compound & system & theory & remark & result \\
\hline
hydroxylated α-Al2O3(0001), with 15.3 bridging OH per nm² & Al atom (bonded to 3 O and Al of the surface) of the adsorbed product of the step O-H* + (O)2AlEt* → (O)3Al* + C2H6 (earlier: AlEt3 monomer binds at O-H and loses Et as C2H6, then the grafted group loses Et as C2H6 to another O-H), coverage 0.73 per nm² & PBEsol ΔSCF on r2SCAN+rVV10 geometries & not checked against measurements; the product may have lower forms & Al 2p3/2 CLS (reference: Al coordinated to 3 C in a free Et3Al molecule) -1.64 eV \\
AlN(10-10), with one NH2 on each top Al and one H on each top N & Al atom (bonded to 3 C, and to N of the surface) of intact adsorbed AlMe3, coverage 1.08 per nm² & PBEsol ΔSCF on r2SCAN+rVV10 geometries & its lab check passed, but had no case like this & Al 2p3/2 binding energy shift relative to the substrate peak -1.05 eV \\